NbTiO₄ (space group I-4m2), (100) face, 7.8 Å film by PBE → surface energy 0.55 J/m2
ordered InSe₀.₅S₀.₅ (space group R3m), two-dimensional crystal, 4 layers by optB88-vdW (remark: doubtful) → electron affinity 5.67 eV
TiZrHfN₃ (space group P3m1), neutral N-site vacancy (next to 3 Hf and 3 Ti), 24-atom cell by PBEsol → mean outward shift of the defect site's first shell of neighbours 0.051 Å, largest shift of a host atom 0.081 Å
HfZrO4 (space group P21/m), (010) surface, 5.4 Å film by PBEsol → surface energy 1.70 J/m2
Ga₃PAsSb (space group P3m1), substitutional Se impurity at the Sb site, 1 in 4 by WC (remark: doubtful: it includes the strain energy of another functional's geometry) → substitution energy -0.56 eV
Zn₂MgO₃ (space group P31m), neutral Zn-site vacancy (site 2 of 2), 36-atom cell by PBEsol → mean outward shift of the defect site's first shell of neighbours 0.185 Å, largest shift of a host atom 0.195 Å
MoW₂S₃Se₃ (space group Cm), two-dimensional crystal, 1 layer by PBE+D3(BJ) → formation energy -0.67 eV/atom
ZnIn2S4, neutral In vacancy (4-fold site) in a sheet, 28-atom cell, from the pure elements by r²SCAN+D3(BJ) (remark: doubtful: it includes the strain energy of another functional's geometry) → formation energy 3.74 eV
Al₂GaScP₄ (space group P4/mmm), neutral Ga-on-Sc antisite defect, under +3% of biaxial strain in the (001) plane, 32-atom cell by r2SCAN → density of states within about 0.4 eV of the Fermi level 0.265 states/eV per atom
Hf2Ga (space group I4/mcm) by PBE → lattice constant a 6.733 Å, lattice constant c 5.295 Å; vs experiment: a = 6.686, c = 5.295 Å (Al2Cu type)
cubic BSb, (110) face, 9.3 Å film by HSEsol → ionization energy 5.18 eV
Y₃LaO₆ (space group P3m1) by PBE → calculated smallest direct gap 4.285 eV
PtSnS₄ (space group C2/m) by r²SCAN+D3(BJ) → lattice constant a 12.86 Å, lattice constant b 3.599 Å, lattice constant c 6.226 Å, density 5.795 g/cm³, mean distance to the nearest neighbour 2.422 Å, β of the conventional cell 118.4 °
ilmenite SnZnO₃, (0001) face, 14.3 Å film by PBE → electron affinity 5.16 eV
CdPtY, film with its surfaces parallel to the (110) planes, about 8 Å thick, with Mg for the outermost Cd by PBEsol → density of states within about 0.2 eV of the Fermi level 0.628 states/eV per atom
B3 AlSb, (110) face, 11.0 Å film by PET-OMat-S (machine-learned potential) → surface energy 0.55 J/m2
SrTiO3 (space group P4/mmm), under +1% of biaxial strain in the (001) plane by PBEsol → lattice constant a 3.935 Å, lattice constant c 3.869 Å
WAlGaO₆ (space group P-42₁m), (100) face, 4.6 Å film by PBE0@PBE → electron affinity 4.28 eV
Co₂Fe₃, film with its surfaces parallel to the (0001) planes, about 8 Å thick ({111} on the underlying cubic axes), with Pt for the outermost Co by PBEsol → density of states within about 0.2 eV of the Fermi level 0.887 states/eV per atom, spin polarisation near the Fermi level -69.42 %, largest spin moment on one atom 2.834 μB
GeSi7 (space group Pm) by MACE-MPA-0 (machine-learned potential) → volume 20.8 Å³/atom
K2S (space group Fm-3m), Cl substituting for S, 1 in 8 by PBE → substitution energy 0.06 eV
ordered Zr₀.₅Ti₀.₅GeSi (space group C2), (100) face, 6.6 Å film by PBEsol → mean distance to the nearest neighbour 2.599 Å, distance between the film's outermost nuclei 4.531 Å, shortest distance between two atoms 2.507 Å
NiPdSi₂ (space group Pmn2₁) by r2SCAN → density of states within about 0.2 eV of the Fermi level 0.286 states/eV per atom
ordered LiAl₀.₅In₀.₅Te₂ (space group I-4) by PBEsol → calculated band gap 1.80 eV